DFT results

C10H8FeN4O2 (P-1, triclinic) was studied in r2SCAN+rVV10, where its formation energy per atom equals 0.0 eV atom⁻¹.

BaSiP2O8 (C2/m, monoclinic) was studied in DFT-r2SCAN, where its occupation n_5p per Ba atom equals 6.0, its VBM-referenced center of mass of the occupied Ba 5p partial DOS equals -10.21 eV, its occupation n_3p per Si atom equals 1.0, its VBM-referenced center of mass of the occupied Si 3p partial DOS equals -7.27 eV, its occupation n_3p per P atom equals 1.1 and its VBM-referenced center of mass of the occupied P 3p partial DOS equals -5.50 eV.

Tl2SnP2O8 (P-3, trigonal) was studied in DFT-r2SCAN, where its P–O nearest-neighbor distance equals 1.52 angstrom, its Sn–O nearest-neighbor distance equals 2.04 angstrom and its Tl–O nearest-neighbor distance equals 2.88 angstrom.

Zr4PN2S (P-6m2) was studied in DFT-r2SCAN, where its absorption cross section per particle volume (C_abs/V) for a small sphere immersed in water, 400 to 700 nm equals 16 μm²/μm³ and its absorption cross section per particle volume (C_abs/V) for a small sphere immersed in water, 700 to 1350 nm equals 4.8 μm²/μm³.

Within DFT-HSE06, Os2SrO8 (C2/m, monoclinic) is found to have a highest Os on-site moment magnitude within atom-centered spheres of 0.33 Bohr magnetons and a highest O on-site moment magnitude within atom-centered spheres of 0.11 Bohr magnetons.

BiSnF7 (P21/c) was studied in r2SCAN shifted to the HSE06 gap + spin-orbit coupling, where its n(0) equals 1.61, its high-frequency dielectric constant equals 2.59, its index of refraction n for 589 nm light equals 1.63, its long-wavelength Δn equals 0.017, its double refraction for 589 nm light equals 0.020 and its Abbe's number equals 36.

Within r2SCAN+rVV10 shifted to the HSE06 gap, XeF7I (I4/m, tetragonal) is found to have an ordinary index n_o at 589 nm (E ⊥ c) of 1.75 and a refractive index for 589 nm light polarised parallel to the c-axis of 1.51.

Within DFT-r2SCAN, MnWP (P2_1/m, monoclinic) is found to have a N(E_F) including spin-orbit coupling of 0.60 per eV per atom and a SOC-corrected cohesive energy of 5.01 eV atom⁻¹.

Within DFT-r2SCAN, BiHf5 (Cmmm, orthorhombic) is found to have a Fermi-level density of states of 1.12 per eV per atom.

Ru2PaGd (P4/mmm, tetragonal) was studied in DFT-r2SCAN, where its Pa–Ru nearest-neighbor distance equals 2.83 angstrom and its Gd–Ru nearest-neighbor distance equals 3.14 angstrom.

Within DFT-r2SCAN, RhNi4Zr (F-43m, cubic) is found to have an average Bader volume of Zr of 12.2 Å³, an average Bader volume of Ni of 11.6 Å³ and an average Bader volume of Rh of 17.1 Å³.

Ni6CoZr2 (C2/m, monoclinic) was studied in DFT-r2SCAN, where its Zr magnetic moment equals -0.10 Bohr magnetons and its Co magnetic moment equals 1.48 Bohr magnetons.